* a single Cu adatom on Cu(100) with W in a quarter of its top layer: transition-state theory on RPBE with PBEsol's prefactor (remark: not checked against measurements; the search for paths was incomplete; a lower route may have been missed; a lower site may have been missed; the added element's arrangement is assumed; the prefactor is assumed, and may be tenfold off; only a scale, as the barrier is under 3 kT) rate per path of exchange with a surface atom (100 °C) 3.3e+11 s⁻¹, rate per path of exchange with a surface atom (250 °C) 6.6e+11 s⁻¹, rate per path of exchange with a surface atom (400 °C) 9.8e+11 s⁻¹